DFT results

manganese scandium oxide Mn$_2$ScO$_6$ in P4$_2$/mnm, no. 136, (211) surface plane by DFT-r2SCAN => surface energy 0.6 J/m²
Y3S4 in R3m by vdW-DF-cx => volume 24 Å³ per atom